With PBE0-D3(BJ)//ωB97X-D3(BJ), we obtain for the gas-phase dissociative ionization e⁻ + RuCpMe(CO) → RuCpMe⁺ + CO + 2 e⁻ (remark: not checked against measurements) a thermodynamic threshold (T = 0 K) of 8.90 eV. With DD-r2SCAN, we obtain for a sulfur dopant on a nitrogen site in β-silicon nitride (P6_3/m, no. 176) (N site surrounded by 3 Si atoms averaging 1.74 Å away, m_tot(q = -1) = 0 μB, m_tot(q = -2) = 1 μB, q = -1 not in its ground-state configuration) (remark: it has rearranged away from the named sites; one charge is never the lowest (negative U); such values missed their lab check) an E_rel (q = -1, from the q = -2 geometry) of 1.21 eV, a Huang–Rhys factor on the q = -1 potential energy surface, starting from the q = -2 structure of 38, a ħω_eff, charge state q = -1, along the -1/-2 configuration coordinate of 28 meV, an E_rel (q = -2, from the q = -1 geometry) of 1.35 eV, a Huang–Rhys factor on the q = -2 potential energy surface, starting from the q = -1 structure of 40 and a ħω_eff, charge state q = -2, along the -1/-2 configuration coordinate of 30 meV. Calculations on the etch step (*O)Si(OH)3 + HCOOH(g) → *OH + Si(OCHO)(OH)3(g) (HCOOH breaking the last Si-O back bond; once the site has reacted with 1 H2O) on α-quartz SiO2(0001) with 9.7 Q2 silanols (OH groups) per nm² (1.44 nm² slab cell) with transition-state theory on RPBE//r2SCAN+rVV10 (remark: r2SCAN+rVV10 missed its lab check on barriers) yield a log10 r (r in s⁻¹ per free site) from the gas phase at 1 Torr, 25 °C of -46.3, a log10 r (r in s⁻¹ per free site) from the gas phase at 1 Torr, 250 °C of -26.6, a log10 r (r in s⁻¹ per free site) from the gas phase at 1 Torr, 600 °C of -16.0, a log10 of the first-order rate constant in s⁻¹ for reaction of the adsorbed reactant at 25 °C of -41.0, a log10 of the first-order rate constant in s⁻¹ for reaction of the adsorbed reactant at 250 °C of -18.7 and a log10 of the first-order rate constant in s⁻¹ for reaction of the adsorbed reactant at 600 °C of -6.8. With HSE06 ΔSCF, we obtain for an O atom (bonded to 2 Si at 1.62 to 1.69 Å and 1 Hf at 2.40 Å; 2.5 Å from the defect's centre; 0.8 Å into the amorphous SiO2 from the interface) at an O vacancy with added F (charge +1; 0.1 Å into the amorphous HfO2 from the interface) in a stack of amorphous HfO2 film on amorphous SiO2 (remark: atoms' shifts narrowly missed their lab check; one small model of the interface; includes this model's interface dipole) an O 1s XPS peak shift toward higher binding energy from the average position inside the amorphous HfO2 before the defect is introduced of 3.04 eV. Calculations on Ti(0001) with adsorbed HfCl4 and no other surface species or termination layer (coverage 0.84 per nm², reacted: split into HfCl2 (on Ti) and 2 × Cl (on Ti), 2 Hf-Cl bonds opened) with vdW-DF2 (remark: the same calculation in r2SCAN+rVV10 missed its lab check; other products may be lower) yield a reaction energy for chemisorption from the gas, with reaction at the surface (negative = exothermic) of -3.81 eV. Calculations on an antimony adatom on tantalum (110) (before reaction with the surface) with RPBE (remark: the same calculation in r2SCAN+rVV10 missed its lab check) yield an atomic binding energy to the surface, referenced to the atom in vacuum (positive if bound) of 4.00 eV. With transition-state theory with Eckart tunneling on ωB97M-V//ωB97X-D3(BJ), we obtain for the gas-phase reaction WF6 + SiF(OH)(OSiH3)2 → W(OSiF(OSiH3)2)F5 + HF (second reactant: a molecular model of a silanol beside a fluoride; surface modeled: silica) (remark: not checked against measurements) a high-pressure-limit log₁₀(reaction efficiency per collision) at 100 °C of -14.7, a high-pressure-limit log₁₀(reaction efficiency per collision) at 200 °C of -13.1, a high-pressure-limit log₁₀(reaction efficiency per collision) at 300 °C of -12.0 and a high-pressure-limit log₁₀(reaction efficiency per collision) at 400 °C of -11.2. With LAK on r2SCAN geometries, we obtain for an O atom (bonded to 3 In; 1.80 Å from the defect) at interstitial H (charge +1; as a hydroxyl; nearest metals In at 2.6 Å, In at 2.6 Å, In at 2.9 Å, In at 3.0 Å and In at 3.2 Å) in a-In2O3 (remark: such values missed their lab check; a learned potential made the glass; the sign means little, as η is near 1) a ¹⁷O quadrupolar coupling constant C_Q of 2.33 MHz. Calculations on CHCHCHCH* → CHCHCHC* + H* on Mo(110) with harmonic transition-state theory on r2SCAN+rVV10//rev-vdW-DF2 (remark: the same calculation in rev-vdW-DF2 missed its lab check on barriers) yield a log10 kf(200 °C) in s⁻¹ of 8.5, a log10 kf(300 °C) in s⁻¹ of 9.4, a log10 kf(400 °C) in s⁻¹ of 10.0 and a log10(k_rev/s⁻¹) at 300 °C, per site at unit coverages of 5.0. With optB88-vdW//r2SCAN+rVV10, we obtain for the reaction [C2H5S]* + Hf(NMe2)4 → NMe2* + [C2H5S]Hf(NMe2)3 (Hf(NMe2)4 = tetrakis(dimethylamido)hafnium) at a full inhibitor layer of ethanethiol (bound by EtSH → C2H5S* + ½ H2; 6.1 per nm²), less one molecule per cell, on pristine Cu(111) (in-plane cell area 1.48 nm²) (remark: not checked against measurements) a reaction energy between isolated reactants and isolated products of 1.13 eV. With CCSD(T)//PBE0-D3(BJ), we obtain for the gas-phase reaction Si(OEt)4 → SiH(OEt)3 + MeCHO (remark: not checked against measurements) a HTS − H_reactants at 298 K, single step of 310.6 kJ/mol. Calculations on the gas-phase reaction Hf(MeCp)Br3 → Hf(MeCp)Br2 + Br with PBE0-D3(BJ) yield a Hf-Br internuclear distance to the outgoing ligand in the undissociated reactant of 2.494 Å, a total bond order to the leaving ligand (Wiberg-Mayer analysis) of 1.03, a relaxed force constant of the dissociating bond of 188 N/m, a Bader charge of the leaving ligand in the reactant of -0.61 e and an electronic dissociation energy to unrelaxed fragments of 468 kJ/mol. With r2SCAN+rVV10, we obtain for one Xe atom on free-standing monolayer h-BN with a triangular nine-atom hole (six B and three N) whose 9 rim atoms each carry one H (TS geometry for crossing the membrane) a substrate deformation energy of 0.20 eV and a net magnetic moment of 0.00 μ_B. With r2SCAN-D4/SMD//B3LYP-D4, we obtain for the aqueous cleavage of the P-O bond of [PH(O)2-OPH(O)2]²⁻ by water (3 additional explicit water molecules, pure water, direct pathway without an adduct, not the lowest path found) (remark: this method missed its lab check; continuum solvation is poor at so high a charge) a Gibbs energy of activation at 25 °C taken as the largest increase from the reactants or any preceding minimum of 123.3 kJ/mol. With transition-state theory on optB88-vdW//r2SCAN+rVV10 (no better than guessing on published processes), we obtain for the initial uptake of PCl3 with no inhibitor on 2×1 reconstruction of Si(100) saturated with one H per dimer atom, compared against amorphous SiO2 carrying 4.1 OH per nm² (precursor partial pressure 10 Pa) (remark: r2SCAN+rVV10 missed its lab check on sticking probabilities; first steps on ideal surfaces, not a film's selectivity; one patch of a glass that a learned potential made; the limits are for a further step that takes 1 s or no time; the slab has a lower form; this approach missed its lab check on selectivity) a decadic logarithm of the rate of uptake on H-terminated Si normalised to that on SiO2 (lower bound, 400 °C) of -4.2, a decadic logarithm of the rate of uptake on H-terminated Si normalised to that on SiO2 (lower bound, 500 °C) of -3.8, a decadic logarithm of the rate of uptake on H-terminated Si normalised to that on SiO2 (lower bound, 600 °C) of -4.0, an upper limit on the base-10 logarithm of the ratio of precursor uptake rates on hydrogen-passivated silicon versus SiO2 at 400 °C of -0.1, an upper limit on the base-10 logarithm of the ratio of precursor uptake rates on hydrogen-passivated silicon versus SiO2 at 500 °C of 0.0 and an upper limit on the base-10 logarithm of the ratio of precursor uptake rates on hydrogen-passivated silicon versus SiO2 at 600 °C of 0.0. With optB88-vdW//r2SCAN+rVV10, we obtain for a full inhibitor layer of (dimethylamino)trimethylsilane (bound by SiMe3(NMe2) → SiC5H14N* + H*) on bare CoSi2(111) with the surface stacking sequence Si/Co/Si (supercell area 1.10 nm², surface density 2.7 molecules per nm²) (remark: r2SCAN+rVV10 missed its lab check on layers' densities and losses) a mean reaction energy per molecule of -0.82 eV and a reaction energy for reinstating the most weakly bound molecule in the layer of -0.75 eV.